DFT results

Q: What does DFT-r2SCAN give for scheelite CaWO₄ (12 GPa)?
A: The lowest ω_opt(Γ) (< 0 if imaginary) is 80.27 cm⁻¹.

Task: estimate the DFT-r2SCAN result for cubic Li₃Cu (Fm3̄m).
Answer: volume per atom 15.1 Å³/atom

Experimentally, unstrained SiC (27R, R3m) has a = 3.073, c = 67.86 Å and a density of 3.21 g/cm³.
Task: estimate the DFT-r2SCAN result for 27R-SiC (R3m) (-2% uniaxial strain along [0001]).
Answer: lattice parameter a 3.084 angstrom, lattice parameter c 66.64 angstrom, mass density 3.276 g/cc, average nearest-neighbor distance 1.865 angstrom, minimum first-shell distance around Si 1.862 angstrom and maximum first-shell Si–neighbour separation r_max 1.881 angstrom

Q: What does DFT-PBEsol give for D022 WNi₃?
A: The bulk resistivity at room temperature is 20.9 micro-ohm cm.

Task: estimate the DFT (LDA) result for trigonal TiSi₃C₄ (P3m1).
Answer: mh* (harmonic average over directions) 0.738 m_e

Q: What does PET-OMAD-S (machine-learned potential) give for pseudowollastonite-type SrSiO₃ (biaxially strained by -0.8% in the (100) plane)?
A: The lowest ω_opt(Γ) (< 0 if imaginary) is 84.41 cm⁻¹.

Q: What does DFT-PBEsol give for orthorhombic ScInZnSe₃ (Cmcm)?
A: The elastic-constant Debye temperature TD is 196.6 K.

As measured, Cu2CdGeS4 (orthorhombic, Pmn21) has a band gap of 2.05 eV.
Task: estimate the r2SCANh result for kesterite Cu₂CdGeS₄.
Answer: computed band-gap energy 1.57 eV

Q: What does DFT-PBEsol give for hexagonal Zr₂OS (P6₃/mmc)?
A: The formation energy from the elements is -2.06 eV/atom.

Task: estimate the r2SCAN+rVV10 result for trigonal RuSF (P3m1).
Answer: lowest ω_opt(Γ) (< 0 if imaginary) 216.1 cm⁻¹

Task: estimate the DFT-r2SCAN result for rhombohedral Sn₄S₇Te (R3m).
Answer: computed band-gap energy 0.65 eV

Q: What does PET-MAD-S 1.6+D3(BJ) (machine-learned potential) give for trigonal AcHgO₆I (P312) (biaxially strained by +2% in the (101̄0) plane)?
A: The volume per atom is 15.6 Å³/atom.

Task: estimate the DFT-r2SCAN result for hexagonal LaCu (P6₃/mmc) (at the lattice parameters of LaIr) (remark: doubtful).
Answer: mean Fermi velocity ⟨vF⟩ 2.773 10⁵ m/s

Q: What does LAK give for tetragonal FePd (I4₁/amd) (biaxially strained by +0.5% in the (001) plane)?
A: The computed band-gap energy is 0.00 eV.

Q: What does DFT-PBEsol give for tetragonal TaCoIr₂ (I4̄m2)?
A: The volume per atom is 13.8 Å³/atom.

Q: What does DFT-HSE06 give for rhombohedral Cs₄BeSb₂ (R3̄m) (at the lattice parameters of Cs₄BeAs₂)?
A: The computed smallest valence-to-conduction band gap at the same k-point is 2.201 eV.

Task: estimate the DFT-r2SCAN result for trigonal Cd₂MgSTe₂ (P3m1).
Answer: volume per atom 31.3 Å³/atom

Task: estimate the DFT-r2SCAN result for monoclinic Cd₅NiO₆ (C2/m).
Answer: formation energy from the elements -1.19 eV/atom

Task: estimate the r2SCAN+D3(BJ) result for A15 Ta₃Sb.
Answer: D(E) averaged from about 0.2 eV below to about 0.2 eV above EF 0.366 states/eV per atom

Task: estimate the DFT-HSE06 result for rhombohedral CaCu₄Bi₂ (R3̄m).
Answer: lowest ω_opt(Γ) (< 0 if imaginary) 12.70 cm⁻¹

Measurements on LuNi2B2C (I4/mmm) find a = 3.462 Å (298 K).
Q: What does DFT-r2SCAN give for tetragonal LuNi₂B₂C (I4/mmm)?
A: The lattice parameter a is 3.437 angstrom, the lattice parameter c is 10.57 angstrom, the mass density is 8.672 g/cc, the average nearest-neighbor distance is 1.839 angstrom, the minimum first-shell distance around Lu is 2.430 angstrom and the maximum first-shell Lu–neighbour separation r_max is 2.430 angstrom.

Task: estimate the r2SCAN+SOC result for tetragonal FeRhAl₂ (P4/mmm).
Answer: net magnetic moment μ 0.10 Bohr magnetons per atom

Task: estimate the N12 result for tetragonal SrPt₃Ga₄ (P4/mmm).
Answer: formation energy from the elements -0.67 eV/atom

Experimentally, unstrained AuSn (B8_1, P63/mmc) has a band gap of 0 eV (a metal, no gap).
Q: What does DFT-HSE06 give for δ-AuSn (P6₃/mmc) (uniaxial strain ∥ [11̄00]: +1%)?
A: The computed band-gap energy is 0.00 eV.